Simulation summary

Compound  Symmetry  System  Method  Remark  Result
TiSiO4  P2  +3.6% biaxial strain in the (001) plane, other dimensions held  DFT-PBE  -  ⟨d_NN⟩ 1.704 Å; minimum distance from Ti to its nearest neighbors 1.835 Å; longest Ti–neighbour distance in the first coordination sphere 1.863 Å
tetragonal BaCoSnTe4 (barium cobalt tin telluride)  I-4, No. 82  -  DFT-PBE  doubtful  electronic DOS in a window of about ±0.2 eV centered on the Fermi energy 0.112 states/eV per atom; electron spin polarization in an energy window around E_F -45.05 %